First-principles data

Formula  Case  Theory  Result
gaseous InCl3(NH3)⁻  doublet, anion of: amminetrichloroindium  ωB97X-D3(BJ)  Hirshfeld charge on the In atom 0.27 e; Hirshfeld charge on each Cl atom -0.46 e; Hirshfeld charge on the ammine ligand 0.12 e; Hirshfeld spin population on the In atom 0.61; Hirshfeld spin population on each Cl atom 0.13; Hirshfeld spin population on the ammine ligand 0.00
*CH3C(C)O + *O → *CH2C(C)O + *OH on Mo(321)  -  rev-vdW-DF2  C-H distance in the transition state (breaking bond) 1.52 Å; H-O distance in the transition state (forming bond) 1.17 Å; magnitude of the transition state's imaginary frequency (rigid slab) 1218 cm-1; net Bader charge on the adsorbate in the transition state -2.22 e; zero-point correction to the forward barrier -0.13 eV